Simulation summary

formula; space group; case; method; formation enthalpy [eV]
TaPt2S3Se3; P3m1; neutral O interstitial, 36-atom cell, from the pure elements; r2SCAN+D3(BJ); -0.91